DFT results

Compound  System  Functional  Remark  Result
Ge(111):F with one F per top Ge  etch step (*Ge)GeF3 + Cl2(g) → *GeCl + GeClF3(g) (Cl2 breaking the last Ge-Ge back bond; once the site has reacted with 2 F2), 1.25 nm² cell  r2SCAN+rVV10  an adsorbed atom starts beneath the surface  ΔZPE of reaction (separated reactants → separated products) 0.02 eV
Si(111):H with one H on every top-layer Si atom, plus 3.5 adsorbed H per nm²  1.15 nm² cell  r2SCAN+rVV10  a rebuilt layer, which a real surface needn't reach; this method missed its lab check on level shifts  E_v of the slab's upper half relative to E_vac -4.95 eV; lowest unoccupied eigenvalue of the upper half of the slab, aligned to the vacuum level -3.58 eV
amorphous SiO2 with 4.1 OH per nm²  band of the bend of OH bonded to Si (mixed with the Si-O stretch of OH bonded to Si; motion of the slab's own bonds; the 3rd highest in wavenumber of 3 such; 2 modes per cell) at the reacting site before the step O-H* + SiH3(NiPr2) → O-SiH3* + HNiPr2, 1.5 nm² cell  rev-vdW-DF2  such values missed their lab check in r2SCAN+rVV10; one small patch, and a learned potential made the glass  intensity-weighted mean harmonic frequency 846 cm⁻¹
AlHI2* dissociating to AlHI* + I* on Al/Cu-terminated θ-CuAl2(101)  -  RPBE//rev-vdW-DF2  -  transition-state energy relative to the adsorbed reactant 0.01 eV; transition-state level on the energy profile, with the gas-phase reactant as zero -0.87 eV